First-principles data

compound & functional & result \\
\hline
ClV (q = +1) with a side-site Sn and a back-site Sn in zinc-blende SiC under applied strain components of −0.8%, +2% and 0% & our DFT code (PBE, 216 sites) & spin-Hamiltonian parameter D 917.9 MHz; rhombic fine-structure parameter E 16.0 MHz; a_iso(¹³C) at C1 96.0 MHz; carbon-13 dipolar hyperfine constant b at the C1 site 18.6 MHz \\
NV⁻ center in diamond with one Si atom at a side site and one at a back site under (+1, +1, +0.5)% strain & VASP (PBE) & spin-Hamiltonian parameter D 2886 MHz; rhombic fine-structure parameter E 612 MHz; a_iso(¹³C) at C1 137 MHz \\